Simulation summary

Within r2SCAN+U+rVV10, Bi2CuCoO6 (space group I4/m) is found to have a V/N of 11.3 Å³/atom.